Relaxed structures from a DFT study of Mg on Al's site at the Al core of the 30° Shockley partial in AlP (F-43m)

They can include metastable forms and reference structures, such as a clean host or a free molecule. Learned potentials proposed many of the starting structures, and made any amorphous part.

The defect in the perfect supercell (Al287MgP288, net moment 1 μB), relaxed in r2SCAN:
576
Lattice="20.1282 -18.9771 0 20.1282 18.9771 0 0 0 15.4947" pbc="T T T"
P 20.129 -16.604 0
Al 22.365 -15.816 0
P 15.656 -13.438 0
P 22.362 -13.444 0.001
Al 17.893 -12.65 0
Al 24.599 -12.655 0.001
P 11.183 -10.277 -0.001
P 17.891 -10.278 0
P 24.595 -10.284 0.002
Al 13.419 -9.488 0
Al 20.128 -9.489 0.001
Al 26.832 -9.492 0
P 13.419 -7.116 0
P 20.126 -7.118 0.001
P 26.81 -7.12 0.016
Al 8.947 -6.325 -0.001
Al 15.656 -6.326 0
Al 22.363 -6.327 0.001
P 8.947 -3.954 -0.001
P 15.656 -3.954 0
P 22.366 -3.955 0.001
P 29.079 -3.957 0.004
Al 4.474 -3.163 -0.001
Al 11.183 -3.163 -0.001
Al 17.894 -3.164 0
Al 24.605 -3.165 0
P 4.474 -0.792 0
P 11.183 -0.792 -0.001
P 17.894 -0.793 -0.001
P 24.603 -0.792 0.001
P 31.304 -0.763 0.015
P 38.024 -0.787 0
Al 0.002 0 0
Al 6.71 -0.002 0
Al 13.42 -0.001 -0.001
Al 20.13 -0.001 -0.001
Al 26.841 -0.002 0
Al 33.548 0.006 -0.001
P 6.709 2.369 0
P 13.419 2.371 -0.001
P 20.13 2.371 -0.001
P 26.839 2.372 0.001
P 33.548 2.38 0.002
Al 8.946 3.16 0
Al 22.366 3.163 -0.001
Al 29.074 3.166 0.001
Al 35.786 3.167 0
P 8.944 5.529 0
P 29.074 5.538 0
Al 11.18 6.327 -0.002
Al 24.601 6.326 -0.001
Al 31.311 6.327 0
Al 13.422 9.482 0.01
Al 26.838 9.49 -0.001
P 26.84 11.861 -0.001
Al 15.663 12.651 0.01
P 22.366 15.024 -0.001
P 13.477 11.82 0.107
Al 19.01 -15.815 1.937
P 19.009 -13.443 1.937
P 25.719 -13.443 1.937
Al 21.245 -12.653 1.937
Al 14.538 -12.65 1.937
P 14.537 -10.278 1.937
P 21.243 -10.281 1.938
P 27.955 -10.28 1.937
Al 10.065 -9.488 1.936
Al 16.774 -9.488 1.937
Al 23.48 -9.491 1.939
P 10.066 -7.116 1.936
P 16.773 -7.117 1.937
P 23.47 -7.119 1.943
P 30.189 -7.115 1.939
Al 12.302 -6.325 1.936
Al 19.01 -6.327 1.937
Al 25.705 -6.327 1.946
P 5.593 -3.953 1.936
P 12.302 -3.953 1.936
P 19.012 -3.955 1.937
P 25.719 -3.954 1.94
P 32.426 -3.951 1.938
Al 7.829 -3.163 1.936
Al 14.538 -3.163 1.936
Al 21.248 -3.164 1.937
Al 27.96 -3.165 1.934
Al 34.663 -3.164 1.932
P 1.121 -0.79 1.937
P 7.829 -0.792 1.937
P 14.538 -0.792 1.936
P 21.248 -0.792 1.937
P 27.956 -0.79 1.94
P 34.665 -0.789 1.936
Al 3.356 0 1.937
Al 10.065 -0.002 1.937
Al 16.775 -0.002 1.936
Al 23.485 -0.001 1.936
Al 30.188 0.014 1.946
Al 36.901 0 1.935
P 3.355 2.372 1.937
P 10.064 2.369 1.937
P 16.775 2.369 1.935
P 23.484 2.371 1.936
P 30.19 2.385 1.942
P 36.902 2.373 1.937
Al 5.592 3.162 1.937
Al 12.3 3.16 1.936
Al 19.011 3.162 1.935
Al 25.721 3.162 1.937
Al 32.429 3.167 1.938
P 12.3 5.531 1.936
P 19.011 5.534 1.934
P 25.72 5.535 1.936
P 32.429 5.539 1.938
Al 7.828 6.326 1.936
Al 14.54 6.311 1.939
Al 21.247 6.326 1.935
Al 27.956 6.328 1.936
P 14.545 8.677 1.948
P 21.248 8.698 1.934
P 27.956 8.699 1.936
Al 10.065 9.491 1.932
Al 16.773 9.489 1.934
Al 23.484 9.489 1.935
P 16.796 11.861 1.948
P 23.486 11.861 1.934
Al 19.025 12.654 1.939
Al 25.722 12.652 1.935
P 19.013 15.026 1.936
Al 21.248 15.816 1.936
Al 32.434 -6.329 1.95
P 20.128 -16.605 3.874
Al 22.365 -15.815 3.874
P 15.655 -13.442 3.874
P 22.364 -13.443 3.874
Al 17.891 -12.652 3.874
Al 24.601 -12.652 3.874
P 11.182 -10.277 3.873
P 17.89 -10.28 3.874
P 24.6 -10.28 3.874
Al 13.419 -9.488 3.874
Al 20.127 -9.49 3.875
Al 26.838 -9.489 3.873
P 13.419 -7.116 3.873
P 20.123 -7.118 3.876
P 26.834 -7.117 3.877
Al 8.948 -6.325 3.872
Al 15.655 -6.326 3.873
Al 22.359 -6.326 3.878
Al 29.073 -6.327 3.873
P 8.948 -3.953 3.873
P 15.656 -3.954 3.873
P 22.365 -3.954 3.876
P 29.073 -3.953 3.876
P 35.783 -3.952 3.873
Al 4.475 -3.162 3.873
Al 11.184 -3.163 3.873
Al 17.893 -3.165 3.873
Al 24.602 -3.163 3.875
Al 31.311 -3.161 3.873
P 4.475 -0.79 3.873
P 11.184 -0.792 3.873
P 17.894 -0.794 3.872
P 24.601 -0.791 3.876
P 31.309 -0.787 3.877
P 38.02 -0.79 3.873
Al 0 0 3.873
Al 6.711 0 3.873
Al 13.42 -0.002 3.873
Al 20.13 -0.001 3.873
Al 26.838 -0.001 3.875
Al 33.547 0 3.873
P 6.71 2.372 3.874
P 13.42 2.37 3.873
P 20.13 2.37 3.872
P 26.837 2.373 3.875
P 33.547 2.373 3.874
Al 8.947 3.163 3.873
Al 15.658 3.155 3.873
Al 22.366 3.162 3.872
Al 29.072 3.169 3.878
Al 35.784 3.163 3.874
P 8.946 5.535 3.873
P 15.661 5.525 3.876
P 22.366 5.534 3.871
P 29.073 5.541 3.875
Al 11.183 6.326 3.872
Al 17.894 6.324 3.871
Al 24.602 6.326 3.872
Al 31.31 6.328 3.874
P 11.181 8.698 3.873
P 17.896 8.695 3.872
P 24.603 8.698 3.871
Al 13.418 9.487 3.872
Al 20.131 9.488 3.871
Al 26.838 9.49 3.872
P 13.422 11.859 3.894
P 20.14 11.86 3.876
P 26.841 11.862 3.871
Al 15.656 12.653 3.871
Al 22.373 12.653 3.873
P 22.367 15.024 3.873
Al 17.892 15.814 3.872
Al 19.01 -15.815 5.81
P 19.01 -13.443 5.81
P 25.72 -13.443 5.811
Al 14.537 -12.651 5.81
Al 21.246 -12.653 5.811
P 14.536 -10.279 5.81
P 21.246 -10.28 5.811
P 27.956 -10.279 5.811
Al 10.064 -9.487 5.81
Al 16.773 -9.489 5.811
Al 23.483 -9.49 5.811
P 10.065 -7.115 5.81
P 16.771 -7.117 5.811
P 23.481 -7.117 5.812
P 30.188 -7.115 5.813
Al 12.302 -6.326 5.81
Al 19.007 -6.326 5.811
Al 25.719 -6.327 5.813
Al 32.424 -6.322 5.812
P 5.594 -3.953 5.809
P 12.302 -3.954 5.81
P 19.01 -3.955 5.811
P 25.72 -3.954 5.813
P 32.426 -3.949 5.813
Al 7.83 -3.162 5.81
Al 14.538 -3.164 5.81
Al 21.247 -3.163 5.811
Al 27.958 -3.165 5.813
Al 34.665 -3.164 5.811
P 1.119 -0.79 5.81
P 7.829 -0.79 5.81
P 14.539 -0.793 5.81
P 21.247 -0.791 5.811
P 27.956 -0.791 5.813
P 34.665 -0.79 5.811
Al 3.355 0 5.81
Al 10.066 0 5.81
Al 16.776 -0.006 5.81
Al 23.483 0 5.811
Al 30.193 0.001 5.812
Al 36.901 -0.001 5.81
P 3.355 2.372 5.81
P 10.065 2.372 5.81
P 16.778 2.364 5.809
P 23.483 2.372 5.811
P 30.192 2.375 5.812
P 36.902 2.372 5.81
Al 5.592 3.163 5.81
Al 12.302 3.162 5.81
Al 19.013 3.16 5.809
Al 25.719 3.163 5.811
Al 32.429 3.163 5.811
P 12.301 5.534 5.81
P 19.014 5.532 5.808
P 25.719 5.536 5.81
P 32.428 5.536 5.81
Al 7.828 6.326 5.81
Al 14.539 6.321 5.808
Al 21.249 6.324 5.808
Al 27.954 6.33 5.81
P 14.54 8.692 5.808
P 21.251 8.696 5.808
P 27.956 8.701 5.81
Al 10.065 9.489 5.811
Al 16.774 9.489 5.807
Al 23.486 9.489 5.809
P 16.78 11.861 5.808
P 23.492 11.86 5.808
Al 19.015 12.653 5.808
Al 25.725 12.653 5.809
P 19.011 15.024 5.809
Al 21.248 15.815 5.81
P 20.128 -16.605 7.747
Al 22.365 -15.815 7.747
P 15.655 -13.442 7.747
P 22.364 -13.443 7.747
Al 17.891 -12.652 7.747
Al 24.601 -12.652 7.748
P 11.182 -10.277 7.747
P 17.89 -10.28 7.747
P 24.601 -10.28 7.748
Al 13.419 -9.488 7.747
Al 20.127 -9.49 7.747
Al 26.838 -9.489 7.749
P 13.419 -7.116 7.747
P 20.124 -7.118 7.747
P 26.836 -7.117 7.749
Al 8.948 -6.325 7.747
Al 15.655 -6.326 7.748
Al 22.36 -6.326 7.746
P 8.947 -3.953 7.747
P 15.656 -3.954 7.748
P 22.365 -3.954 7.748
P 35.783 -3.953 7.748
Al 4.475 -3.162 7.746
Al 11.184 -3.163 7.747
Al 17.893 -3.165 7.748
Al 24.603 -3.163 7.749
P 4.475 -0.79 7.746
P 11.184 -0.792 7.747
P 17.894 -0.793 7.748
P 24.601 -0.791 7.748
P 31.31 -0.788 7.749
P 38.02 -0.791 7.747
Al 0 0 7.747
Al 6.711 0 7.747
Al 13.42 -0.002 7.747
Al 20.13 -0.001 7.748
Al 26.838 -0.001 7.749
Al 33.547 0 7.749
P 6.71 2.372 7.747
P 13.42 2.369 7.746
P 20.13 2.371 7.747
P 26.837 2.373 7.748
P 33.547 2.373 7.747
Al 8.947 3.163 7.747
Al 15.659 3.154 7.743
Al 22.366 3.162 7.748
Al 29.072 3.168 7.745
Al 35.784 3.163 7.747
P 8.946 5.535 7.747
P 15.662 5.522 7.74
P 22.366 5.534 7.747
P 29.073 5.54 7.746
Al 11.183 6.326 7.747
Al 17.894 6.323 7.743
Al 24.602 6.326 7.747
Al 31.31 6.327 7.747
P 11.182 8.698 7.748
P 17.897 8.695 7.742
P 24.602 8.698 7.747
Al 13.42 9.487 7.745
Al 20.132 9.488 7.743
Al 26.838 9.49 7.747
P 13.422 11.858 7.729
P 20.142 11.86 7.739
P 26.84 11.862 7.747
Al 15.657 12.652 7.745
Al 22.374 12.653 7.743
P 22.368 15.024 7.746
Al 17.892 15.814 7.747
Al 29.075 -6.328 7.755
P 29.075 -3.954 7.752
Al 31.313 -3.163 7.755
Al 19.01 -15.815 9.684
P 19.009 -13.443 9.684
P 25.719 -13.443 9.684
Al 21.246 -12.653 9.684
Al 14.538 -12.65 9.683
P 14.537 -10.278 9.684
P 21.244 -10.281 9.684
P 27.956 -10.28 9.686
Al 10.064 -9.488 9.684
Al 16.774 -9.488 9.684
Al 23.48 -9.491 9.684
P 10.065 -7.116 9.684
P 16.773 -7.116 9.684
P 23.473 -7.119 9.682
P 30.194 -7.115 9.69
Al 12.301 -6.325 9.684
Al 19.01 -6.327 9.685
Al 25.708 -6.327 9.68
Al 32.443 -6.336 9.675
P 5.593 -3.953 9.683
P 12.302 -3.954 9.684
P 19.011 -3.955 9.685
P 25.72 -3.954 9.685
P 32.428 -3.956 9.69
Al 7.829 -3.163 9.683
Al 14.538 -3.163 9.684
Al 21.248 -3.164 9.685
Al 27.961 -3.166 9.692
Al 34.664 -3.165 9.689
P 1.121 -0.79 9.683
P 7.829 -0.792 9.683
P 14.538 -0.792 9.684
P 21.248 -0.792 9.685
P 27.956 -0.791 9.685
P 34.665 -0.79 9.685
Al 3.356 0 9.683
Al 10.065 -0.002 9.683
Al 16.775 -0.002 9.684
Al 23.485 -0.001 9.686
Al 30.189 0.011 9.679
Al 36.901 0 9.685
P 3.356 2.372 9.683
P 10.064 2.369 9.683
P 16.775 2.369 9.684
P 23.484 2.372 9.685
P 30.191 2.383 9.681
P 36.902 2.373 9.684
Al 5.592 3.162 9.684
Al 12.3 3.161 9.683
Al 19.011 3.162 9.683
Al 25.721 3.162 9.685
Al 32.43 3.166 9.683
P 12.301 5.531 9.683
P 19.011 5.534 9.683
P 25.72 5.535 9.684
P 32.429 5.539 9.683
Al 7.828 6.326 9.685
Al 14.542 6.31 9.675
Al 21.247 6.326 9.683
Al 27.955 6.327 9.684
P 14.547 8.672 9.667
P 21.247 8.698 9.683
P 27.956 8.699 9.684
Al 10.066 9.49 9.689
Al 16.773 9.489 9.677
Al 23.483 9.489 9.683
P 16.801 11.86 9.666
P 23.486 11.861 9.683
Al 19.026 12.653 9.674
Al 25.721 12.652 9.684
P 19.014 15.025 9.683
Al 21.248 15.815 9.683
P 13.476 11.82 11.529
P 20.129 -16.605 11.62
Al 22.365 -15.816 11.62
P 15.656 -13.438 11.62
P 22.362 -13.444 11.62
Al 17.893 -12.65 11.62
Al 24.599 -12.655 11.621
P 11.182 -10.278 11.62
P 17.891 -10.278 11.621
P 24.595 -10.284 11.62
Al 13.419 -9.488 11.621
Al 20.128 -9.489 11.621
Al 26.833 -9.492 11.622
P 13.419 -7.116 11.621
P 20.126 -7.117 11.621
P 26.815 -7.12 11.612
Al 8.947 -6.325 11.621
Al 15.656 -6.326 11.621
Al 22.363 -6.327 11.622
Al 29.059 -6.339 11.63
P 8.947 -3.954 11.62
P 15.656 -3.954 11.621
P 22.366 -3.954 11.622
P 29.081 -3.958 11.625
P 35.784 -3.953 11.624
Al 4.473 -3.163 11.62
Al 11.183 -3.163 11.621
Al 17.893 -3.164 11.621
Al 24.605 -3.165 11.624
Al 31.318 -3.144 11.63
P 4.474 -0.792 11.62
P 11.183 -0.792 11.62
P 17.894 -0.793 11.621
P 24.603 -0.792 11.622
P 31.306 -0.768 11.612
P 38.023 -0.788 11.62
Al 0.002 0 11.619
Al 6.71 -0.002 11.62
Al 13.42 -0.001 11.621
Al 20.13 -0.001 11.621
Al 26.841 -0.002 11.624
Al 33.549 0.006 11.622
P 6.709 2.369 11.62
P 13.419 2.37 11.62
P 20.13 2.371 11.621
P 26.839 2.372 11.622
P 33.549 2.38 11.62
Al 8.946 3.16 11.62
Al 15.656 3.16 11.62
Al 22.366 3.163 11.621
Al 29.074 3.165 11.621
Al 35.786 3.167 11.62
P 8.945 5.53 11.621
P 15.656 5.53 11.62
P 22.365 5.535 11.62
P 29.074 5.538 11.621
Al 11.181 6.329 11.62
Al 17.89 6.327 11.618
Al 24.601 6.326 11.62
Al 31.311 6.327 11.62
P 11.182 8.697 11.625
P 17.89 8.699 11.619
P 24.602 8.698 11.62
Al 13.427 9.486 11.596
Al 20.126 9.491 11.618
Al 26.837 9.49 11.62
P 20.132 11.862 11.619
P 26.84 11.861 11.62
Al 15.66 12.644 11.596
Al 22.367 12.652 11.62
P 22.366 15.024 11.62
Al 17.888 15.815 11.619
Mg 32.423 -6.323 13.55
Al 19.016 -15.808 13.557
P 25.708 -13.456 13.558
P 19.012 -13.437 13.558
Al 21.248 -12.65 13.558
Al 14.538 -12.65 13.557
P 14.537 -10.278 13.558
P 21.245 -10.279 13.558
P 27.932 -10.31 13.559
Al 10.064 -9.488 13.557
Al 16.774 -9.488 13.558
Al 23.483 -9.49 13.558
Al 30.159 -9.496 13.556
P 30.084 -7.164 13.566
P 10.065 -7.116 13.557
P 16.773 -7.116 13.558
P 23.479 -7.118 13.559
Al 12.302 -6.326 13.558
Al 19.01 -6.327 13.558
Al 25.718 -6.329 13.56
P 5.592 -3.953 13.557
P 12.302 -3.954 13.557
P 19.011 -3.955 13.558
P 25.723 -3.955 13.56
P 32.438 -3.836 13.566
Al 7.828 -3.163 13.557
Al 14.538 -3.163 13.558
Al 21.248 -3.164 13.558
Al 27.964 -3.168 13.561
Al 34.662 -3.13 13.556
P 1.118 -0.792 13.557
P 7.829 -0.792 13.557
P 14.538 -0.792 13.557
P 21.248 -0.792 13.558
P 27.959 -0.793 13.56
P 34.685 -0.758 13.558
Al 3.354 -0.004 13.557
Al 10.065 -0.001 13.557
Al 16.775 -0.002 13.557
Al 23.485 -0.001 13.558
Al 30.195 0.003 13.559
Al 36.915 0.017 13.557
P 3.351 2.367 13.558
P 10.064 2.37 13.557
P 16.775 2.369 13.557
P 23.484 2.371 13.558
P 30.192 2.378 13.559
P 36.909 2.387 13.558
Al 5.587 3.154 13.558
Al 12.3 3.163 13.557
Al 19.011 3.163 13.557
Al 25.721 3.162 13.558
Al 32.43 3.165 13.558
P 12.3 5.534 13.557
P 19.01 5.535 13.556
P 25.72 5.535 13.557
P 32.429 5.538 13.558
Al 7.815 6.307 13.557
Al 14.536 6.329 13.555
Al 21.246 6.327 13.556
Al 27.956 6.327 13.557
P 14.533 8.697 13.554
P 21.246 8.698 13.556
P 27.956 8.699 13.557
Al 16.766 9.494 13.554
Al 23.482 9.489 13.556
P 16.772 11.865 13.554
P 23.486 11.861 13.556
Al 19.006 12.652 13.555
Al 25.721 12.652 13.557
P 19.01 15.024 13.556
Al 21.245 15.813 13.556
Al 29.052 -6.338 15.491
P 35.785 -3.949 15.491
Al 31.315 -3.138 15.491
Al 15.656 3.16 15.492
P 15.656 5.531 15.492
P 22.365 5.535 15.493
Al 17.89 6.327 15.492
P 11.179 8.695 15.491
P 17.891 8.699 15.491
P 24.602 8.698 15.493
Al 20.127 9.49 15.492
P 20.132 11.862 15.491
Al 22.367 12.652 15.492
Al 17.89 15.816 15.493
